Simulation summary

Crystal, Symmetry, Method, Remark, Result
Sr3Pd2As4, No. 12, r2SCAN, -, "resistivity × MFP, worst axis 66.5 ×10⁻¹⁶ Ω m²"
La2PdSn, No. 38, r2SCAN, -, calculated band gap in the presence of spin-orbit coupling 0.00 eV
KZnSF, No. 186, r2SCAN, -, formation energy per atom -1.93 eV per atom
Ni6Zn2C, Fm-3m, r2SCAN, -, formation energy per atom -0.17 eV per atom
LaRuSn2, No. 63, r2SCAN, -, "Drude plasma energy ħΩ_p 4.04 eV; square root of the mean-square Fermi velocity 4.59 ×10⁵ m/s; product of resistivity and mean free path 14.8 ×10⁻¹⁶ Ω m²; ħω_p,min 2.66 eV; largest intraband plasma frequency 4.71 eV; ρ × λ (best axis) 11.2 ×10⁻¹⁶ Ω m²"
CaLaCu2Ge4, No. 38, r2SCAN, -, Ca-3d N(EF) per eV per Ca atom 0.21; La-5d N(EF) per eV per La atom 0.44; La-4f N(EF) per eV per La atom 0.077; Cu-3d N(EF) per eV per Cu atom 0.13; Ge-4s N(EF) per eV per Ge atom 0.044; Ge-4p N(EF) per eV per Ge atom 0.29
Zr3Pd2Zn4, No. 66, r2SCAN, -, interband ε2 at 0.5 eV 48; interband ε2 at 0.75 eV 50; interband ε2 at 1 eV 52; interband ε2 at 1.25 eV 47; interband ε2 at 1.5 eV 39; interband ε2 at 2 eV 27
potassium lithium yttrium fluoride (KLiYF5), No. 14, r2SCAN, -, shear modulus 27.9 GPa; Young's modulus 71.7 GPa; Poisson coefficient 0.29; crystal density 3.52 g cm⁻³; bulk modulus 54.4 GPa; AU 0.30
Zn2MnV3O8, No. 12, r²SCAN+U, -, V/N 10.7 Å³ per atom
C13H19NO4S, No. 4, r²SCAN+rVV10 shifted to the HSE06 gap, -, long-wavelength limit of the optical refractive index n∞ 1.64; clamped-ion dielectric permittivity ε(∞) 2.68; index of refraction at 589 nm 1.65; Δn (long-wavelength limit) 0.026; refractive-index anisotropy at 589 nm 0.027; Abbe value 65
Ag2CuIn, No. 119, r2SCAN, -, formation energy per atom 0.03 eV per atom
Sr3Zn3Al2, No. 63, r2SCAN, -, per-atom electron population of the occupied Zn(3d) states 10; centre of gravity of the occupied Zn 3d states with respect to the Fermi energy -7.25 eV; per-atom electron population of the occupied Al(3p) states 3.4; centre of gravity of the occupied Al 3p states with respect to the Fermi energy -1.77 eV
YPt2Cu2, No. 139, r2SCAN, -, V/N 17.2 Å³ per atom
Ca3Zn2Si2, No. 12, r2SCAN, -, interband ε2 at 3 eV 10; interband ε2 at 5 eV 6.0
Y2Co3, Immm, r2SCAN, -, Y-site Vzz -6.76 ×10²¹ V/m²; asymmetry parameter η of the Y EFG tensor 0.97
VRhGe, P4/nmm, r2SCAN, -, interband ε2 at 0.5 eV 22; interband ε2 at 0.75 eV 19; interband ε2 at 1 eV 32; interband ε2 at 1.25 eV 42; interband ε2 at 1.5 eV 37; interband ε2 at 2 eV 34
Nb5B6, No. 65, r2SCAN, "metallic, and in good metals electrons carry most of the heat", "Wiedemann–Franz estimate of κe at T = 300 K 59 W m-1 K-1; K/G 1.31; vl 8.74 km s⁻¹; shear-wave speed cs 5.37 km s⁻¹; average sound velocity 5.93 km s⁻¹; Debye temperature θD 798 K; κL,min 2.2 W m-1 K-1"
Ca6Sb3O2, I4/mmm, r²SCAN+rVV10, "metallic, and in good metals electrons carry most of the heat", "K/G 2.25; vl 4.70 km s⁻¹; shear-wave speed cs 2.48 km s⁻¹; average sound velocity 2.78 km s⁻¹; Debye temperature θD 283 K; κL,min 0.63 W m-1 K-1"
NbSb, P213, r2SCAN, -, Nb-site Vzz 1.67 ×10²¹ V/m²; asymmetry parameter η of the Nb EFG tensor 0.00; magnitude of CQ(Nb) 12.9 MHz; position of the highest-frequency peak in the niobium NQR spectrum 2.15 MHz; Sb-site Vzz -8.71 ×10²¹ V/m²; asymmetry parameter η of the Sb EFG tensor 0.00
La8ZnIn2, No. 12, r2SCAN, -, density of states at the Fermi level 0.97 per eV per atom
LiSr2InBr6, R3, r²SCAN+rVV10, -, "DOS effective mass md* of the conduction band 0.99 m_0; Nc at 300 K 2.5e+19 cm⁻³; energy separation between the two lowest conduction bands 0.81 eV; hole effective mass mp* 5.4 m_0; m*_DOS,h 9.4 m_0; effective density of states in the valence band at 300 K 7.3e+20 cm⁻³"
Cu2AsTeSe2, No. 36, r2SCAN, -, spectral reflectance R(λ) at 450 nm 43 %; spectral reflectance R(λ) at 550 nm 40 %; spectral reflectance R(λ) at 633 nm 35 %; spectral reflectance R(λ) at 650 nm 35 %
Ti3Si, I-4, r2SCAN, -, Bader volume averaged over Ti sites 13.7 Å^3; Bader volume averaged over Si sites 23.9 Å^3
stannic fluoride (SnF4), No. 141, r²SCAN shifted to the HSE06 gap, -, "E_onset (direct absorption, α = 1/μm) 5.78 eV; calculated excess of the optical onset over the energy gap 0.05 eV; E_onset (direct absorption, α = 10/μm) 6.69 eV; linear absorption coefficient (direct transitions, 589 nm) 0.00 per μm; ideal solar cell efficiency η (thickness L = 0.5 μm, direct absorption) 0.0 %"
Sr2YHfO6, No. 14, r2SCAN, -, elastic constant C44 61.1 GPa; elastic constant C55 52.2 GPa; elastic constant C66 66.4 GPa; elastic constant C15 -1.3 GPa; elastic constant C25 7.0 GPa; elastic constant C35 -5.9 GPa
Y3FeZn, No. 12, r2SCAN, -, Bader volume averaged over Y sites 21.8 Å^3; Bader volume averaged over Fe sites 27.1 Å^3; Bader volume averaged over Zn sites 32.9 Å^3
ScNiSn2, No. 63, r2SCAN, -, interband ε2 at 0.5 eV 38; interband ε2 at 0.75 eV 33; interband ε2 at 1 eV 30; interband ε2 at 1.25 eV 27; interband ε2 at 1.5 eV 25; interband ε2 at 2 eV 20
BiSn4Te2Se, No. 10, r²SCAN+rVV10, -, Bader volume averaged over Bi sites 34.1 Å^3; Bader volume averaged over Sn sites 25.6 Å^3; Bader volume averaged over Te sites 36.4 Å^3; Bader volume averaged over Se sites 30.8 Å^3
Ta5Tc3, No. 123, r2SCAN, -, interband ε2 at 3 eV 28; interband ε2 at 5 eV 16
Tl2PbNpF8, No. 119, r2SCAN, -, net magnetization 0.25 μB per atom
TbMoO4Br, No. 2, r2SCAN, -, per-atom electron population of the occupied Br(4p) states 5.4; DOS-weighted average of E − E_VBM over occupied Br 4p states -1.40 eV
Cs5AtCl4, No. 87, r²SCAN shifted to the HSE06 gap + spin-orbit coupling, -, "E_onset (direct absorption, α = 1/μm) 4.32 eV; calculated excess of the optical onset over the energy gap 0.23 eV; E_onset (direct absorption, α = 10/μm) 5.29 eV; linear absorption coefficient (direct transitions, 589 nm) 0.00 per μm; ideal solar cell efficiency η (thickness L = 0.5 μm, direct absorption) 0.0 %"